crystal & case & method & remark & result \\
\hline
hydroxylated α-quartz SiO2(0001) (9.7 geminal OH/nm²) & I atom (bonded to Hf; one of 4 alike) of intact adsorbed HfI4, surface concentration Γ = 0.70 nm⁻² & r2SCAN ΔSCF on r2SCAN+rVV10 geometries & not checked against measurements & core-level I 3d5/2 binding-energy shift (relative to I bonded to Hf in gaseous HfI4) -1.13 eV; initial-state part of the I 3d5/2 shift (relative to I bonded to Hf in gaseous HfI4) -0.47 eV; final-state (screening) part of the I 3d5/2 shift (relative to I bonded to Hf in gaseous HfI4) -0.66 eV \\
amorphous HfO2 with 6.7 OH per nm² & I atom (bonded to C, and to Hf of the surface) of intact adsorbed EtI, coverage 0.84 per nm² & r2SCAN ΔSCF on r2SCAN+rVV10 geometries & not checked against measurements; one small patch, and a learned potential made the glass & core-level I 3d5/2 binding-energy shift (relative to I bonded to C in gaseous EtI) -0.95 eV; initial-state part of the I 3d5/2 shift (relative to I bonded to C in gaseous EtI) 0.39 eV; final-state (screening) part of the I 3d5/2 shift (relative to I bonded to C in gaseous EtI) -1.34 eV \\
pristine α-Al2O3(0001) & I atom (bonded to Si, and to Al of the surface) of intact adsorbed SiH2I2, surface concentration Γ = 0.73 nm⁻² & HSE06 ΔSCF on r2SCAN+rVV10 geometries & not checked against measurements; at best metastable, as a reacted form is lower & core-level I 3d5/2 binding-energy shift (relative to I bonded to Si in gaseous SiH2I2) -1.04 eV \\
bare (110)-oriented molybdenum surface & I atom (bonded to Hf, and to 3 Mo of the surface; one of 3 alike) of intact adsorbed HfI4, surface concentration Γ = 0.89 nm⁻² & r2SCAN ΔSCF on r2SCAN+rVV10 geometries & not checked against measurements; partly dissociated, with a bond stretched by over 18% & core-level I 3d5/2 binding-energy shift (relative to I bonded to Hf in gaseous HfI4, after adding the adsorbate-free surface's work function) -1.11 eV; initial-state part of the I 3d5/2 shift (relative to I bonded to Hf in gaseous HfI4, after adding the adsorbate-free surface's work function) 1.39 eV; final-state (screening) part of the I 3d5/2 shift (relative to I bonded to Hf in gaseous HfI4, after adding the adsorbate-free surface's work function) -2.50 eV \\
bare NiAl(110) & I atom (bonded to Ti, and to Al of the surface; one of 2 alike) of intact adsorbed TiI4, coverage 1.08 per nm² & r2SCAN ΔSCF on r2SCAN+rVV10 geometries & not checked against measurements; at best metastable, as a reacted form is lower & core-level I 3d5/2 binding-energy shift (relative to I bonded to Ti in gaseous titanium tetraiodide, after adding the adsorbate-free surface's work function) -1.90 eV; initial-state part of the I 3d5/2 shift (relative to I bonded to Ti in gaseous titanium tetraiodide, after adding the adsorbate-free surface's work function) 0.19 eV; final-state (screening) part of the I 3d5/2 shift (relative to I bonded to Ti in gaseous titanium tetraiodide, after adding the adsorbate-free surface's work function) -2.09 eV \\
O-covered Ir(111) (0.25 ML, fcc sites, 2×2) & I atom (bonded to Si) of intact adsorbed SiH2I2, surface concentration Γ = 0.98 nm⁻² & PBEsol ΔSCF on r2SCAN+rVV10 geometries & not checked against measurements; at best metastable, as a reacted form is lower; a charge-transfer final state, so the main line may lie higher & core-level I 3d5/2 binding-energy shift (relative to I bonded to Si in gaseous SiH2I2, after adding the adsorbate-free surface's work function) -2.41 eV \\
clean m-ZrO2(-111) & I atom (in H2ISi; bonded to Si, and to Zr of the surface) of reacted SiH2I2 (split into H2ISi (on O and Zr) and I (on Zr)), surface concentration Γ = 0.75 nm⁻² & HSE06 ΔSCF on r2SCAN+rVV10 geometries & not checked against measurements; other products may be lower & core-level I 3d5/2 binding-energy shift (relative to I bonded to Si in gaseous SiH2I2) -1.10 eV \\
bare (111)-oriented copper surface & I atom (bonded to C, and to 2 Cu of the surface) of intact adsorbed CH3I, surface concentration Γ = 1.14 nm⁻² & PBEsol ΔSCF on r2SCAN+rVV10 geometries & not checked against measurements & core-level I 3d5/2 binding-energy shift (relative to I bonded to C in gaseous CH3I, after adding the adsorbate-free surface's work function) -1.32 eV \\
amorphous Si3N4 surface with 4.3 NH2 and 4.3 NH groups per nm² & I atom (bonded to Si) of intact adsorbed SiH2I2, surface concentration Γ = 0.86 nm⁻² & HSE06 ΔSCF on r2SCAN+rVV10 geometries & not checked against measurements; one small patch, and a learned potential made the glass; the surface is metastable, as it has a lower form; partly dissociated, with a bond stretched by over 18% & core-level I 3d5/2 binding-energy shift (relative to I bonded to Si in gaseous SiH2I2) -2.70 eV \\
bare (0001)-oriented ruthenium surface & I atom (bonded to 3 Ru of the surface) of reacted EtI (split into C2H5 (on Ru) and I (on Ru)), surface concentration Γ = 0.99 nm⁻² & PBEsol ΔSCF on r2SCAN+rVV10 geometries & not checked against measurements; other products may be lower & core-level I 3d5/2 binding-energy shift (relative to I bonded to C in gaseous EtI, after adding the adsorbate-free surface's work function) -1.19 eV \\
bare cubic TaN(100), distorted & I atom (bonded to Ta of the surface) of reacted SiH2I2 (split into H2ISi (on Ta) and I (on Ta)), coverage 0.65 per nm² & PBEsol ΔSCF on r2SCAN+rVV10 geometries & not checked against measurements; the thin slab distorts; the surface is metastable, as it has a lower form; the slab is probably too thin, so it may be 0.4 eV off; other products may be lower & core-level I 3d5/2 binding-energy shift (relative to I bonded to Si in gaseous SiH2I2, after adding the adsorbate-free surface's work function) -3.65 eV \\
O-terminated TiN(111) (1 ML of O on the sites of the next N layer, with H on one third of the O atoms) & I atom (bonded to Hf; accepting an H bond from O; one of 4 alike) of intact adsorbed HfI4, surface concentration Γ = 1.08 nm⁻² & r2SCAN ΔSCF on r2SCAN+rVV10 geometries & not checked against measurements; an idealized termination & core-level I 3d5/2 binding-energy shift (relative to I bonded to Hf in gaseous HfI4, after adding the adsorbate-free surface's work function) -3.43 eV; initial-state part of the I 3d5/2 shift (relative to I bonded to Hf in gaseous HfI4, after adding the adsorbate-free surface's work function) -2.09 eV; final-state (screening) part of the I 3d5/2 shift (relative to I bonded to Hf in gaseous HfI4, after adding the adsorbate-free surface's work function) -1.34 eV \\